diamond cubic Si (Fd-3m), Ga on Si's site next to Ga on Si's site, charge -1, spin 1/2, about D3d symmetry, nucleus: Si with 4 Si at 2.34 to 2.36 Å, 3.88 Å from the atom with the most spin, mean of 12 alike by DD-PBE0 on HSE06 geometries -> Voronoi atomic spin population ρ 0.001 electrons
monoclinic HfO2 (P21/c), Ru on Hf's site, charge -1, spin 1/2, about C1 symmetry, nucleus: Hf with 7 O at 2.04 to 2.24 Å, 3.15 Å from the atom with the most spin by DD-PBE0 on HSE06 geometries -> Voronoi atomic spin population ρ 0.001 electrons
4H-carborundum, C_i-O_i, 4H polytype, charge +1, spin 1/2, about Cs symmetry, nucleus: Si with 4 C at 1.86 to 1.88 Å, 2.76 Å from the atom with the most spin, mean of 2 alike by HSE06 -> Voronoi atomic spin population ρ 0.037 electrons, site-projected net spin of s character (PAW sphere) 0.010 electrons, local p-channel spin population (PAW-sphere projection) 0.018 electrons, d-orbital spin population in the atom's PAW sphere 0.003 electrons
α-quartz SiO2 (P3221), Pt on Si's site, charge +1, spin 1/2, about C2 symmetry, nucleus: Si with 4 O at 1.60 to 1.62 Å, 5.63 Å from the atom with the most spin, mean of 2 alike by DD-PBE0 on HSE06 geometries (remark: the ground state is unsure) -> Voronoi atomic spin population ρ 0.000 electrons
β-Si3N4 (P63/m), Mg on Si's site next to O on N's site, charge 0, spin 1/2, on the N site with 3 Si at a mean 1.74 Å, about C1 symmetry, nucleus: Si with 4 N at 1.73 to 1.74 Å, 3.34 Å from the atom with the most spin by PBEsol on HSE06 geometries -> Voronoi atomic spin population ρ 0.001 electrons